Calculated properties

Calculations on a neutral silicon vacancy defect (Vac_Si) (site 2 of 4) in CGeSi₂ [Pmc2₁, #26] (supercell size: 32 atoms, reference: pure elements) with r2SCAN+SOC (remark: doubtful: it includes the strain energy of another functional's geometry) yield an E_form of 1.77 eV.

Calculations on a neutral nitrogen vacancy defect (Vac_N) in InNSc₂ [Cmcm, #63] (supercell size: 32 atoms, reference: pure elements) with HSE (remark: doubtful: it includes the strain energy of another functional's geometry) yield an E_form of 4.32 eV.

Calculations on a neutral interstitial lithium atom (Liᵢ) in ordered In₀.₃₇₅Ga₀.₆₂₅Se₀.₇₅S₀.₂₅ [P3m1, #156] (supercell size: 48 atoms, reference: pure elements) with rVV10 yield an E_form of -0.68 eV.

Calculations on a neutral indium-on-barium antisite defect (In_Ba) in BaInPt₄ [F4̄3m, #216] (supercell size: 24 atoms, reference: pure elements) with MACE-MPA-0 (machine-learned potential) yield an E_form of 1.65 eV.

Calculations on a neutral strontium vacancy defect (Vac_Sr) (site 2 of 2) in Fe₂O₉SnSr₃ [P3̄, #147] (supercell size: 45 atoms, reference: pure elements) with N12 (remark: doubtful: it includes the strain energy of another functional's geometry) yield an E_form of 7.15 eV.

Calculations on a neutral tellurium vacancy defect (Vac_Te) (site 1 of 4) in Ge₆Se₃SnTe₄ [Cm, #8] (supercell size: 42 atoms, reference: pure elements) with HSE (remark: doubtful: it includes the strain energy of another functional's geometry) yield an E_form of 2.36 eV.

With LDA, we obtain for a neutral H interstitial in UCo2Si2 [Fmmm] (30-atom cell, from the pure elements) (remark: doubtful: it includes the strain energy of another functional's geometry) an E_form of 0.09 eV.

Calculations on a neutral zirconium vacancy defect (Vac_Zr) (site 2 of 2) in a sheet of HfS₃Se₃Zr₂ (supercell size: 27 atoms, reference: pure elements) with PET-OMat-S+D3(BJ) (machine-learned potential) yield an E_form of 6.18 eV.

Calculations on a neutral N vacancy (site 3 of 5) in Ga4Al2N5P [Cm] (36-atom cell, from the pure elements) with r²SCAN yield an E_form of 4.27 eV.

Calculations on a neutral silicon vacancy defect (Vac_Si) (next to 4 Co, 2 Ge and 2 Ni) in ordered CoNiGe₀.₅Si₁.₅ [Pm, #6] (supercell size: 32 atoms, reference: pure elements) with PET-OMat-S (machine-learned potential) yield an E_form of 2.60 eV.

Calculations on the neutral hafnium self-interstitial (Hfᵢ) in FeGe₂Hf₆ [P31m, #157] (supercell size: 27 atoms, reference: pure elements) with GGA-PBEsol yield an E_form of 3.58 eV.

Calculations on a neutral boron vacancy defect (Vac_B) in BC₃Sc₃ [P4/mmm, #123] (supercell size: 28 atoms, reference: pure elements) with GGA-PBEsol yield an E_form of 1.86 eV.

Calculations on a neutral titanium-on-zirconium antisite defect (Ti_Zr) in CrN₄Ti₂Zr [P4/mmm, #123] (supercell size: 32 atoms, reference: pure elements) with r2SCAN+rVV10 yield an E_form of -0.48 eV.

With PET-MAD-S 1.6 (machine-learned potential), we obtain for a neutral interstitial hydrogen atom (Hᵢ) in Ag₆GaZn [P4/mmm, #123] (supercell size: 32 atoms, reference: pure elements) an E_form of 0.70 eV.

With rVV10, we obtain for a neutral O vacancy in AgNCO [R-3] (24-atom cell, from the pure elements) (remark: doubtful: it includes the strain energy of another functional's geometry) an E_form of 0.34 eV.

With BLYP, we obtain for a neutral oxygen vacancy defect (Vac_O) (3-fold site) in LiMnO₄P [Cmcm, #63] (supercell size: 28 atoms, reference: pure elements) (remark: not the ground state; doubtful: it includes the strain energy of another functional's geometry) an E_form of 4.28 eV.